Calculated properties

compound, case, theory, remark, height-matched single-line IR intensity gained per simulation cell [km/mol]
alpha-cristobalite SiO2 (101) surface carrying 4.9 × 10¹⁴ single silanols/cm², "gain peak (mostly the O-H stretch of weakly hydrogen-bonded OH bonded to Si; the 3rd highest in wavenumber of 3 such) in the infrared difference spectrum (after less before, reacting groups only, field normal to the surface, 20 cm-1 line width) of the step Hf-O-H* + TiCl4 → Hf-O-TiCl3* + HCl (earlier: HfCl4 binds at O-H and loses Cl as HCl, then H2O replaces the grafted group's Cl with OH, releasing HCl (three times)), 1.6 nm² surface cell", r2SCAN+rVV10, not checked against measurements; the product may have lower forms, 190